NiIn2 (I4/mcm, #140) | HSE06 | lowest optical phonon frequency at Γ (imaginary shown as negative): 81.36 cm⁻¹
W3SnS6Se2 (P3m1, #156) | LDA | electronic density of states near the Fermi level (within about 0.4 eV): 0.092 states/eV per atom